DFT results

At the r2SCAN+rVV10 level, the etch step (*O)2Si(OH)2 + H2O(g) → (*O)Si(OH)3 + *OH (H2O breaking the Si-O back bond) on α-quartz SiO2(0001) with 9.7 geminal silanols per nm² (1.44 nm² cell) shows a Bader charge on the reacting Si atom in the transition state of 3.33 e and a Bader charge on the reacting H atom in the transition state of 0.66 e.